{"formula": "MgCu2SiS4", "sg": "Pmn21, orthorhombic", "case": "(100) plane strained biaxially by +1.5%", "xc": "PBEsol", "conduction-band effective mass [m₀]": 0.22}
{"formula": "MnTe2", "sg": "R-3m, rhombohedral", "case": "-2.4% biaxial (0001) strain at constant perpendicular cell length", "xc": "rev-vdW-DF2", "calculated band-gap energy [eV]": 0.00}